NaAuBr3 (space group C2/m) was studied in PW91, where its formation energy per atom equals -0.8 eV per atom.
orthorhombic NbZr2O6 (space group Immm) (biaxially strained by -1.6% in the (001) plane) was studied in DFT-PBE, where its calculated band gap equals 0.0 eV.
WZ AlAs (biaxially strained by -3% in the (0001) plane) was studied in PBE0@PBE, where its calculated minimum direct energy gap equals 3.406 eV. Measurements on unstrained AlAs (F-43m) find a smallest direct gap of 3.01 eV (300 K).
AgGaSSe (space group Pc) (P1 order with 50% unlike pairs) was studied in DFT-r2SCAN (remark: doubtful: it includes the strain energy of another functional's geometry), where its formation energy per atom equals -0.6 eV per atom.
orthorhombic WAg (space group Cmmm) was studied in PET-OMat-S (machine-learned potential) (remark: doubtful: it relaxed to a cell whose proportions differ from the given one's by over 8%), where its formation energy per atom equals 0.7 eV per atom.
Within DFT-r2SCAN, a sheet of Re2SSe3 (remark: doubtful) is found to have a work function of 4.6 eV.
A two-dimensional structure of GaTe was studied in PBE+D3(BJ), where its electron affinity equals 3.8 eV.
trigonal GeSi3O8 (space group P312) (ordered, space group P312, 38% unlike pairs) was studied in DFT-PBEsol, where its energy per atom referenced to the P3 atomic arrangement equals -0.548 meV atom⁻¹.